Calculations on the (110) surface of CoPt2 (I41/amd) (4.0 Å film) with PBEsol+DMFT yield a max. long-lived d moment (PM state) of 1.848 μB and a largest unscreened (instantaneous) d-shell local moment of 1.999 μB.